Calculated properties

Y₃SnN₄ (Pm3̄m)
functional: DFT-r2SCAN
ΔHf: -1.32 eV/atom

MgSnAsP (Cc)
functional: DFT-r2SCAN
ΔHf: -0.41 eV/atom

LiGaSi₇P₂ (P3m1)
functional: DFT-HSE06
ΔHf: -0.16 eV/atom

Mn₂IrO₆ (P4₂/mnm)
functional: r2SCAN+U
ΔHf: -1.57 eV/atom